First-principles data

Q: What does r2SCAN+U+rVV10 give for GeV2Br6 (#12)?
A: The volume is 26.9 Å³ per atom.

Q: What does r2SCAN+rVV10 give for the rubidium tin bromide Rb6SnBr8 (#148)?
A: The electrons per atom (filled shells, Rb 4p) is 6.0, the band centre from the valence band top (filled shells, Rb 4p) is -9.91 eV, the electrons per atom (filled shells, Sn 5s) is 1.9, the band centre from the valence band top (filled shells, Sn 5s) is -4.71 eV, the electrons per atom (filled shells, Sn 5p) is 1.5 and the electrons per atom (filled shells, Br 4p) is 5.7.

Q: What does r2SCAN+rVV10 give for the strontium rhodium antimonide SrRhSb2 (#63)?
A: The plasma frequency is 3.66 eV, the rms Fermi velocity is 5.04 ×10⁵ m/s, the resistivity times mean free path is 20.6 ×10⁻¹⁶ Ω m², the lowest plasma frequency is 2.40 eV, the highest plasma frequency is 4.52 eV and the resistivity times mean free path along best axis is 15.4 ×10⁻¹⁶ Ω m².

Task: estimate the r²SCAN result for intermetallic CaNi5Sn (#62).
Answer: mean Bader charge (Ca) 1.33 e, mean Bader charge (Ni) -0.30 e and mean Bader charge (Sn) 0.18 e

Q: What does r²SCAN give for intermetallic CoNi2Ir (#10)?
A: The absorption of a small sphere in water (400 to 700 nm) is 10 μm²/μm³ and the absorption of a small sphere in water (700 to 1350 nm) is 2.9 μm²/μm³.

Task: estimate the HSE result for Y2Cu2O5 (C2/m).
Answer: sizes of the largest moments within atomic spheres (Cu) 0.66 μB

Task: estimate the r²SCAN result for the potassium neptunium vanadium oxide KNpVO6 (#5).
Answer: magnetic moment 0.11 μB per atom

Q: What does r²SCAN give for the palladium platinum silicide PdPt3Si4 (#6)?
A: The interband ε2 (0.5 eV) is 34, the interband ε2 (0.75 eV) is 17, the interband ε2 (1 eV) is 14, the interband ε2 (1.25 eV) is 12, the interband ε2 (1.5 eV) is 11 and the interband ε2 (2 eV) is 13.

Task: estimate the r²SCAN result for intermetallic Fe2IrCu (#65).
Answer: states at the Fermi level per eV per atom of its element (Fe 3d) 0.60, states at the Fermi level per eV per atom of its element (Ir 5d) 0.36 and states at the Fermi level per eV per atom of its element (Cu 3d) 0.11

Task: estimate the r²SCAN result for the scandium palladium selenide Sc7Pd2Se2 (#44).
Answer: nearest neighbours (Sc–Pd) 2.64 Å and nearest neighbours (Sc–Se) 2.77 Å

Task: estimate the r²SCAN result for intermetallic ScNbMn4 (#160).
Answer: bulk modulus 68 GPa

Task: estimate the r²SCAN result for copper zinc germanium selenide (Cu2ZnGeSe4) (#82).
Answer: electrons per atom (filled shells, Cu 3d) 9.8, band centre from the valence band top (filled shells, Cu 3d) -1.99 eV, electrons per atom (filled shells, Zn 3d) 10, band centre from the valence band top (filled shells, Zn 3d) -7.43 eV, electrons per atom (filled shells, Ge 4s) 1.4 and band centre from the valence band top (filled shells, Ge 4s) -10.14 eV

Task: estimate the r2SCAN+rVV10 result for the rubidium sodium yttrium chloride RbNaY2Cl8 (#10).
Answer: formation energy -2.50 eV per atom

Q: What does r²SCAN give for intermetallic MgTi2Pd9 (#123)?
A: The width of hyperbolic range is 0.00 eV and the mean interband ε2 from 800 to 2500 nm is 28.

Task: estimate the r2SCAN+rVV10 result for SrScBi3 (Pbcm).
Answer: resistivity times mean free path along worst axis 710 ×10⁻¹⁶ Ω m²

Q: What does r²SCAN give for C13H9NO6 (P-1)?
A: The r2SCAN gap without the coupling is 2.29 eV.